Calculated properties

r2SCAN meta-GGA predicts that Y3Co2Sn3 (010) [C2/m] (8.6 Å film) has a mean distance to the nearest neighbour of 2.680 Å, a distance between the film's outermost nuclei of 6.929 Å and a shortest distance between two atoms of 2.430 Å.
TM predicts that a neutral Au vacancy in Pd2AuSe3 [P-3m1] (36-atom cell, from the pure elements) (remark: doubtful: it includes the strain energy of another functional's geometry) has a formation energy of 0.4 eV.
DFT (PBEsol) gives CoNi2InSb [P-6m2] a lowest optical phonon at the zone centre (negative if imaginary) of 85.23 cm⁻¹.
HSE06 hybrid DFT predicts that the (001) surface of β-BiFeO3 [Pnma] (5.4 Å film) (remark: not the ground state) has an electron affinity of 2.7 eV.
DFT (PBEsol) gives Zr3Ta2C5 (100) [C2/m] (4.7 Å film) a density of states within about 0.2 eV of the Fermi level of 0.925 states/eV per atom.
DFT-LDA gives a neutral antimony self-interstitial in Ga6AlAs6Sb [R3m] (42-atom cell, from the pure elements) (remark: doubtful: it includes the strain energy of another functional's geometry) a formation energy of 3.6 eV.
optB88-vdW predicts that the (010) surface of Ba2Zn2Al [C2/m] (9.9 Å film) has a density of states within about 0.2 eV of the Fermi level of 0.698 states/eV per atom.
MEAM (force field) predicts that Cr2Fe5 [I4/mmm] has an elastic constant C44 of 109.5 GPa, a Poisson's ratio (Hill average) of 0.290, a longitudinal speed of sound in a polycrystal of 6.151 km/s, a transverse speed of sound in a polycrystal of 3.347 km/s and an elastic Debye temperature of 488.4 K.
DFT (PBEsol) predicts that a neutral vacancy on the technetium sublattice in FeSi-type TcSi (32-atom cell) has a density of states within about 0.4 eV of the Fermi level of 0.685 states/eV per atom.
WC predicts that gallium at the silicon position (next to 3 Co and 6 Nb) in Nb3Co3GeSi2 [P-6] (16.7% Ga) (remark: doubtful: the average over energy may be far from the value at the Fermi level itself, and can even change the other way) has a density of states within about 0.4 eV of the Fermi level of 0.833 states/eV per atom and a spin polarisation near the Fermi level of -3.48 %.
r2SCAN meta-GGA gives the (100) surface of Nb3MoCN2 [Immm] (4.4 Å film) a surface energy of 1.6 J/m2.
r2SCAN meta-GGA predicts that iridium at the aluminum position in B20 PtAl (1 in 32) has a density of states within about 0.4 eV of the Fermi level of 0.255 states/eV per atom.
HSEsol gives an ultrathin sheet of MgSn3O4 [I4mm] (1 layer) (remark: doubtful) an electron affinity of 2.2 eV.
r2SCAN meta-GGA gives Ag substituting for Sr in SrAl4O7 [C2/c] (1 in 4) a lattice constant a of 13.01 Å, a lattice constant b of 8.990 Å, a lattice constant c of 5.526 Å, a mean distance from the doped site to its 7 nearest neighbours of 2.646 Å and a change in volume per atom of -1.595 %.
HSE06 hybrid DFT gives ordered Mg0.125Zn0.875O [I-4m2] a calculated widest gap near the Fermi level of 2.651 eV and a calculated gap between filled and empty levels of 2.651 eV.
DFT (PBEsol) gives BaInGa2Ge (100) [C2] (4.8 Å film) (remark: doubtful) a density of states within about 0.2 eV of the Fermi level of 0.895 states/eV per atom.
r2SCAN meta-GGA predicts that ordered Na0.5Li0.5BaNb2O6 [I4/mmm] has a density of 5.544 g/cm³, a lattice constant a of 8.031 Å, a lattice constant c of 8.063 Å, a mean distance from Na to its 12 nearest neighbours of 2.856 Å and a mean distance from Li to its 12 nearest neighbours of 2.841 Å.
MS-PBEl predicts that a neutral vacancy on the palladium sublattice (site 2 of 4) in Cr2Pd9Sb [P4/mmm] (24-atom cell) has a density of states within about 0.4 eV of the Fermi level of 0.837 states/eV per atom, a spin polarisation near the Fermi level of 41.36 %, a net spin moment of the cell of 13.05 μB and a largest spin moment on one atom of 3.416 μB.
HSE06 hybrid DFT predicts that Fe3Pt (100) [I4/mmm] (7.3 Å film) (remark: doubtful: the run may have ended in a false, metastable or unconverged electronic or spin state) has a net magnetic moment of 2.4 μB/atom.
B3PW91 gives sodium at the potassium position in potassium metathioborate (KBS2) [R-3c] (1 in 6) a calculated widest gap near the Fermi level of 4.187 eV and a calculated gap between filled and empty levels of 4.187 eV.
r2SCAN meta-GGA gives Na2CuCaYS4 [P-42m] (remark: doubtful: the cell and its end members may not have kept one structure) an energy of mixing from Na3CaYS4 and Cu3CaYS4 in the P-43m structure of -21.99 meV/atom.
PET-OMat-S (machine-learned potential) gives a neutral Au vacancy (8-fold site) in Sc6Au5Ga [C2/m] (36-atom cell, from the pure elements) a formation energy of 2.0 eV.
HSE06 hybrid DFT predicts that a neutral aluminum antisite on the cobalt site in CoAl3 [P42/mnm] (32-atom cell, Al-rich) (remark: doubtful: it includes the strain energy of another functional's geometry) has a formation energy of 2.0 eV.
DFT (PBEsol) predicts that a neutral copper antisite on the iron site in FePtPdCu [I-4m2] (32-atom cell) has a density of states within about 0.4 eV of the Fermi level of 0.579 states/eV per atom, a spin polarisation near the Fermi level of -38.57 %, a net spin moment of the cell of 27.46 μB and a largest spin moment on one atom of 3.210 μB.
HSE06 hybrid DFT gives germanium at the bismuth position in bismuth(III) oxide (Bi2O3) [Pbcn] (12.5% Ge) a calculated widest gap near the Fermi level of 2.786 eV and a calculated gap between filled and empty levels of 0.000 eV. In experiments on undoped Bi2O3 (P21/c), the band gap is 2.8 eV (approximate).
DFT (PBEsol) gives GaB4P4Sb [I-4] a formation energy of -0.2 eV/atom.
HISS+SOC gives Se substituting for Zn in spinel ZnGa2O4 [Fd-3m] (25% Se) a calculated widest gap near the Fermi level of 2.995 eV and a calculated gap between filled and empty levels of 2.995 eV.
HSE06 hybrid DFT predicts that a film with its surfaces parallel to the (110) planes of HfPd2Sn (about 9 Å thick, with Zr for the outermost Hf) has a calculated band gap of 0.0 eV.
HSE06 hybrid DFT predicts that a neutral mercury antisite on the zinc site (site 1 of 4) in MgHgZn4S6 [P3m1] (36-atom cell, from the pure elements) (remark: doubtful: it includes the strain energy of another functional's geometry) has a formation energy of 1.5 eV.
vdW-DF3-opt2 gives the (100) surface of Hf3NiGe2 [Pnma] (5.3 Å film) (remark: doubtful: it includes the strain energy of another functional's geometry) a surface energy of 2.1 J/m2.
HSE06@PBE predicts that the (100) surface of GaAlN2 [Pca21] (8.2 Å film) has an electron affinity of 3.2 eV.
DFT (PBEsol) predicts that ZrPo (10-10) [P63/mmc] (9.8 Å film) has a calculated band gap of 0.0 eV.